hafnium tungsten oxide HfWO5 (I4mm, no. 107) by PBEsol -> volume per atom 19 A^3/atom
lithium calcium tantalum oxide Li2CaTa2O7 (I4/mmm, no. 139) by r2SCAN -> volume per atom 12 A^3/atom